First-principles data

r2SCAN predicts that La4MgFe (F-43m) has a magnetic moment per atom of 0.0 μB per atom.